r2SCAN predicts that LaZnGe in P6_3/mmc, No. 194 (remark: metallic, and in good metals electrons carry most of the heat) has a bulk over shear modulus of 1.33, a longitudinal sound speed of 4.84 km/s, a transverse sound speed of 2.97 km/s, a mean sound speed of 3.28 km/s, a Debye temperature of 342 K and a minimum lattice thermal conductivity of 0.74 W/(m K).

r2SCAN gives HfNi9Ga2 in P4/mmm, No. 123 a magnetisation of 0.14 T and a spin polarisation at Fermi level of -71 %.

HSE06 predicts that NaLiMoF6 in C2/c has a sizes of the largest moments within atomic spheres (Mo) of 1.09 μB.

r2SCAN gives CaLaNi2Sb2 in P63/mmc a field gradient Vzz (Sb) of -3.20 ×10²¹ V/m², a field gradient's asymmetry (Sb) of 0.00, a quadrupole coupling size (Sb) of 42.1 MHz and a highest NQR line (Sb) of 12.6 MHz.

r2SCAN predicts that anatase hafnium oxide has a formation energy of -3.77 eV/atom. Experimentally, HfO2 (monoclinic, P21/c) has a formation enthalpy of -1144.7 kJ/mol, or -3.9547 eV/atom (298 K).

r2SCAN predicts that Ca2RhRuO6 in P21/c has a gap slope with pressure of -4.2 meV/GPa, a computed gap slope with log volume of 0.78 eV, a computed least direct gap slope with log volume of -0.38 eV, a log moment slope with log volume of 0.10 and a hydrostatic bulk modulus of 186 GPa.

r2SCAN predicts that V6Mo5Ru in Immm, No. 71 has an absorption of a small sphere in water (400 to 700 nm) of 9.5 μm²/μm³ and an absorption of a small sphere in water (700 to 1350 nm) of 3.8 μm²/μm³.

r2SCAN gives ScCuIn2 in Cmcm, No. 63 a states at the Fermi level of 0.44 per eV per atom.

r2SCAN+rVV10 shifted to the HSE06 gap gives MnHfSe3 in Ama2, No. 40 a refractive index at long wavelengths of 2.92, an electronic permittivity of 8.52, a refractive index at 589 nm of 3.51, a birefringence at long wavelengths of 0.278, a birefringence at 589 nm of 0.473 and an onset of direct absorption at 1 per μm of 1.99 eV.

r2SCAN gives Ti4VRu5 in P4/mmm, No. 123 an elastic constant (C11) of 433 GPa, an elastic constant (C12) of 115 GPa, an elastic constant (C13) of 140 GPa, an elastic constant (C33) of 442 GPa, an elastic constant (C44) of 96.6 GPa and an elastic constant (C66) of 94.7 GPa.

r2SCAN predicts that KOs2O6 in P-1, No. 2 has an elastic constant (C45) of 6.4 GPa, an elastic constant (C46) of -3.6 GPa and an elastic constant (C56) of -11.4 GPa.

r2SCAN predicts that Sc2Mg2Cu2AuZn in P-4m2, No. 115 has a reflectance (450 nm) of 38 %, a reflectance (550 nm) of 45 %, a reflectance (633 nm) of 60 % and a reflectance (650 nm) of 63 %.

r2SCAN predicts that low-temperature argyrodite Ag9GaSe6 has a mean Bader charge (Ag) of 0.30 e, a mean Bader charge (Ga) of 1.09 e and a mean Bader charge (Se) of -0.63 e.

r2SCAN+U+rVV10 shifted to the HSE06 gap gives SrMn5Cl12 in C2/m, No. 12 a refractive index at 589 nm (perpendicular to the ab plane) of 1.78, a refractive index at 589 nm (along b) of 1.83 and a refractive index at 589 nm (along a) of 1.83.

r2SCAN+U gives CuZnF4 in C2/c, No. 15 a quadrupole coupling size (Zn) of 9.95 MHz and a highest NQR line (Zn) of 2.83 MHz.

r2SCAN+rVV10 predicts that CsPbYI6 in P312 has a formation energy of -1.34 eV/atom.

r2SCAN shifted to the HSE06 gap predicts that KNaTlF5 in C2/c, No. 15 has a refractive index at long wavelengths of 1.44, an electronic permittivity of 2.08, a refractive index at 589 nm of 1.46, a birefringence at long wavelengths of 0.029, a birefringence at 589 nm of 0.031 and a Abbe number of 48.

r2SCAN gives Ta6NbRu in I4/mmm, No. 139 a volume of 17.3 Å³/atom.

r2SCAN gives Ti4NbRu in C2/m a magnetisation of 0.032 T and a spin polarisation at Fermi level of 3 %.

r2SCAN predicts that TlRhF4 in C2/c, No. 15 has a shear modulus of 19.8 GPa, a Young's modulus of 52.4 GPa, a Poisson ratio of 0.32, a density of 7.15 g/cm³, a hydrostatic bulk modulus of 48.6 GPa and a universal anisotropy index of 4.6.

r2SCAN gives Y2PtGa3 in Cm, No. 8 a states at the Fermi level of 0.39 per eV per atom.

r2SCAN predicts that Ir5In2Sn5 in I4mm has a states at the Fermi level of 0.54 per eV per atom.

r2SCAN+rVV10 gives Ag2AsPS4 in P1, No. 1 an electrons per atom (filled shells, S 3p) of 4.5 and a band centre from the valence band top (filled shells, S 3p) of -3.18 eV.

HSE06 predicts that CaAgF6 in C2/m, No. 12 has a computed least direct gap of 2.07 eV.